Calculated properties

At the HSE06 hybrid DFT level, orthorhombic V<sub>3</sub>C<sub>2</sub> (vanadium carbide) (space group No. 63) (remark: doubtful: it includes the strain energy of another functional's geometry) shows an E<sub>f</sub> of -0.67 eV per atom. At the r2SCAN meta-GGA level, rhombohedral intermetallic Mg<sub>2</sub>LaAu<sub>4</sub>Zn (space group No. 166) shows an E<sub>f</sub> of -0.61 eV per atom. At the rev-vdW-DF2 level, a 2D sheet of trigonal Mg<sub>2</sub>Al<sub>2</sub>S<sub>3</sub>Te<sub>2</sub> (space group No. 164) (1 layer) (remark: doubtful: it includes the strain energy of another functional's geometry) shows an E<sub>f</sub> of -1.06 eV per atom. According to rev-vdW-DF2, orthorhombic SnSi<sub>4</sub>C<sub>3</sub>Ge<sub>2</sub> (space group No. 44) has an E<sub>f</sub> of 0.23 eV per atom.